MS2 gives orthorhombic LaInO3 [Pnma] a formation energy of -2.57 eV per atom.